DFT results

r2SCAN meta-GGA predicts that Nb3Pd2Cu in No. 123 has a real part of the dielectric constant at a wavelength of 633 nm of -14 and a dielectric loss factor ε″ at 633 nm wavelength of 20.